formula & space group & system & functional & remark & result \\
\hline
BN & F-43m & C on B's site next to C on B's site, charge 0, atom: N with 3 B at 1.48 to 1.49 Å, 2.3 Å from the defect & r²SCAN & - & ground-state partial charge on nitrogen from Bader analysis -2.17 e; N Bader charge variation ΔQ with respect to the perfect lattice 0.02 e \\
amorphous HfO₂ with a surface OH density of 6.7 nm⁻² & - & N atom (in C6H16HfN2; bonded to 2 C and Hf; one of 2 alike) of the adsorbed product of the step O-H* + O-Hf(NEtMe)3* → (O)2Hf(NEtMe)2* + HNEtMe (earlier: Hf(NEtMe)4 binds at O-H and loses NEtMe as HNEtMe), at a coverage of 0.84/nm² & r2SCAN on r2SCAN+rVV10 geometries & one small patch, and a learned potential made the glass; the product may have lower forms & Bader effective charge of nitrogen in the ground state -1.29 e; Bader charge on N in the core-hole state, including the charge of the hole -1.21 e; adsorbate's uptake of Bader electrons in response to core ionisation (overstates the charge transfer) 0.18; difference between the highest and lowest initial-state N 1s shifts of like atoms 0.14 eV \\
bare monoclinic ZrO2(-111) & - & N atom (in C12H29N3Ta; bonded to C and Ta, and to Zr of the surface) of reacted Ta(NtBu)(NEt2)3 (split into C12H29N3Ta (on O and Zr) and C4H10N (on Zr)), coverage 0.56 per nm² & r2SCAN on r2SCAN+rVV10 geometries & other products may be lower & Bader effective charge of nitrogen in the ground state -1.35 e; Bader charge on N in the core-hole state, including the charge of the hole -1.20 e; adsorbate's uptake of Bader electrons in response to core ionisation (overstates the charge transfer) 0.24 \\
3C-GaP & - & N–S defect pair (NP–SP), charge +1, atom: N with 4 Ga at 2.02 to 2.08 Å, part of the defect & r²SCAN & - & ground-state partial charge on nitrogen from Bader analysis -1.36 e \\
added nitrogen atom in amorphous Ru₃₇Ta₃₇N₂₆ & - & in one cell, at the highest saddle of the easiest endless path, with nearby atoms Ta 1.93, Ru 1.98, Ta 2.12 Å away & r²SCAN & a learned potential made the glass & Bader charge on N -1.29 e; approximate partial atomic volume of nitrogen 9.6 Å3; largest displacement magnitude among host atoms (on N) 0.63 Å \\
clean β-Si₃N₄(0001) surface & - & surface N atom (bonded to 2 Si, and to Si of the adsorbate; 0.1 Å below the adsorbate-free surface's top heavy atom; one of 2 alike) beside intact adsorbed Si2Cl6, at a coverage of 0.67/nm² & r2SCAN on r2SCAN+rVV10 geometries & the surface is metastable, as it has a lower form; partly dissociated, with a bond stretched by over 18%; at best metastable, as a reacted form is lower & Bader effective charge of nitrogen in the ground state -2.23 e; Bader charge on N in the core-hole state, including the charge of the hole -1.69 e; difference between the highest and lowest initial-state N 1s shifts of like atoms 0.27 eV \\
quartz-type GeO₂ & - & N–H defect pair (N_O–Hᵢ), charge 0, atom: N with 1 H at 1.02 Å and 2 Ge at 1.81 Å, part of the defect & r²SCAN & - & ground-state partial charge on nitrogen from Bader analysis -1.50 e \\
Ru(0001) slab with H adatoms in threefold fcc sites at full monolayer coverage & - & N atom (in C16H41HfN4, which has no bond to the surface; bonded to 2 C and Hf; one of 3 alike) of reacted Hf(NEt2)4 (turned into C16H41HfN4 (with H from the slab, with no bond to the surface)), at a coverage of 0.63/nm² & r2SCAN on r2SCAN+rVV10 geometries & other products may be lower; the hole is probably overscreened in this small cell & Bader charge on N in the core-hole state, including the charge of the hole -1.19 e; adsorbate's uptake of Bader electrons in response to core ionisation (overstates the charge transfer) 0.39 \\
amorphous Ta2O5 with 4.7 OH per nm² & - & N atom (in C4H13N2OTi; bonded to 2 C and Ti) of the adsorbed product of the step O-Ti(NMe2)3* + H2O → O-Ti(NMe2)2(OH)* + HNMe2 (earlier: Ti(NMe2)4 binds at O-H and loses NMe2 as HNMe2), coverage 0.79 per nm² & r2SCAN on r2SCAN+rVV10 geometries & one small patch, and a learned potential made the glass; the surface is metastable, as it has a lower form; the product may have lower forms & Bader effective charge of nitrogen in the ground state -1.23 e; Bader charge on N in the core-hole state, including the charge of the hole -1.17 e; adsorbate's uptake of Bader electrons in response to core ionisation (overstates the charge transfer) 0.23 \\
hexagonal GaN & - & Sn–Zn defect pair (SnGa–ZnGa), net charge 0 e & r²SCAN & - & q_Bader(N) for one atom 1.2 Å from the defect center -1.58 e; q_Bader(N) for one atom 2.2 Å from the defect center -1.59 e; N Bader charge (mean of 2 atoms, 2.5 Å from defect centre) -1.60 e; N Bader charge (mean of 2 atoms, 3.2 Å from defect centre) -1.60 e; q_Bader(N) for one atom 3.4 Å from the defect center -1.60 e; Ga Bader charge (mean of 2 atoms, 3.5 Å from defect centre) 1.62 e \\
clean (111) surface of aluminum & - & N atom (in C6H18N3Sn; bonded to 2 C and Sn, and to Al of the surface; one of 2 alike) of reacted Sn(NMe2)4 (split into C6H18N3Sn (on Al) and C2H6N (on Al)), at a coverage of 0.91/nm² & r2SCAN on r2SCAN+rVV10 geometries & other products may be lower & Bader effective charge of nitrogen in the ground state -1.44 e; Bader charge on N in the core-hole state, including the charge of the hole -1.30 e; adsorbate's uptake of Bader electrons in response to core ionisation (overstates the charge transfer) 0.58 \\
clean AlN(101̄0) surface & - & surface N atom (bonded to 3 Al, and to Ti of the adsorbate; 0.2 Å above the adsorbate-free surface's top heavy atom) beside the adsorbed product of the step Ti(NMe2)4 → Ti(NMe2)3* + NMe2*, at a coverage of 1.08/nm² & r2SCAN on r2SCAN+rVV10 geometries & the product may have lower forms & Bader effective charge of nitrogen in the ground state -2.13 e; Bader charge on N in the core-hole state, including the charge of the hole -1.66 e \\
Hf₀.₅Zr₀.₅O₂ (orthorhombic) between TiN(111) contacts & - & N atom (bonded to 6 Ti at 2.13 to 2.17 Å; 3.0 Å from the defect's centre; 3.5 Å into the electrode from the electrode's outer plane that the polarization points towards) at O on N's site (3.5 Å into the electrode from the electrode's outer plane that the polarization points towards) in a stack & r²SCAN & one small model of the interface; the stack's own moments are left out & Bader atomic charge Q_B(N) in the electronic ground state -1.82 e \\
clean InP(110) surface & - & N atom (bonded to 2 C and Hf, and to In of the surface; one of 2 alike) of intact adsorbed Hf(NMe2)4, at a coverage of 0.68/nm² & r2SCAN on r2SCAN+rVV10 geometries & - & Bader effective charge of nitrogen in the ground state -1.30 e; Bader charge on N in the core-hole state, including the charge of the hole -1.22 e; adsorbate's uptake of Bader electrons in response to core ionisation (overstates the charge transfer) 0.26 \\